Calculated properties

1. Zn₂Cd₃S₂Te₃ (R3m), (11-20)-oriented surface, slab thickness = 4.3 Å: HSE12s computed bandgap 3.08 eV
2. RuCu₅ intermetallic (C2/m), (100)-oriented surface, slab thickness = 11.5 Å: HSE06 hybrid DFT computed bandgap 0.00 eV
3. AuAl (Pnma), (100) surface, 12.4 Å film: DFT (PBEsol) computed bandgap 0.00 eV; vs expt.: bulk AuAl (monoclinic B31, P21/m): band gap = 0 eV (metallic, no gap)
4. AlInBi4Se8 (P2/m): DFT (PBEsol) computed bandgap 0.00 eV
5. LaIrZn intermetallic, (11-20)-cut slab, approximately 11 Å thick, with Pt on the outermost Ir sites: r2SCAN meta-GGA computed bandgap 0.00 eV
6. FeSeS (P2₁/c), (010)-oriented surface, slab thickness = 13.8 Å: TASK computed bandgap 0.70 eV
7. In₂MnZr₂S₆ (indium manganese zirconium sulfide) (C2/m), (010)-oriented surface, slab thickness = 5.4 Å: r²SCAN+rVV10 (remark: not the ground state) computed bandgap 0.26 eV
8. TaCo₅Al₄ intermetallic (P4/mmm): DFT (PBEsol) computed bandgap 0.00 eV
9. GdPd2Ga3 (P6/mmm): optB88-vdW+U computed bandgap 0.00 eV
10. WTiTaZrC₄ (Cm): HSE06 hybrid DFT computed bandgap 0.00 eV
11. Y₄CuIn intermetallic (P2₁/m), (100)-oriented surface, slab thickness = 10.4 Å: HISS computed bandgap 0.00 eV
12. HfAuAl intermetallic (P-6m2), (11-20)-oriented surface, slab thickness = 11.0 Å: LDA+SOC computed bandgap 0.00 eV
13. ordered Hg₀.₇₅Zn₀.₂₅S (Cm): SCAN+rVV10 (remark: doubtful: the gap is so narrow that the bands may be crossed or inverted) computed bandgap 0.12 eV
14. CrMnAl₂ intermetallic, (110)-cut slab, approximately 10 Å thick: HSE06 hybrid DFT computed bandgap 0.00 eV
15. Zr₃Fe intermetallic (Cmcm), (100)-oriented surface, slab thickness = 4.9 Å: HSE06 hybrid DFT computed bandgap 0.00 eV
16. Al₃Zn₆Sr₃Si₂Ge (C2): vdW-DF-cx computed bandgap 0.00 eV
17. SnPbSTe (Cm), (010)-oriented surface, slab thickness = 6.4 Å: HISS computed bandgap 1.03 eV
18. HBiSe₂O₆ (Cc): HSE06+D3 computed bandgap 5.07 eV
19. V₄Li₂Na₂Se₅S₃ (Cm): r2SCAN meta-GGA computed bandgap 0.34 eV
20. BaAuIn3 (I4mm), (100) surface, 4.7 Å film: v2-sregTM computed bandgap 0.00 eV
21. K2VBr6 (C2/m): r2SCAN meta-GGA computed bandgap 0.50 eV
22. YHOSe (P21/m), (010) surface, 17.8 Å film: r2SCAN meta-GGA computed bandgap 2.73 eV
23. W₃TaMo₂Al₂ intermetallic (Pmm2): HSE06 hybrid DFT computed bandgap 0.00 eV
24. Mg₂IrSi₂ (magnesium iridium silicide) (P4/mbm): WC computed bandgap 0.00 eV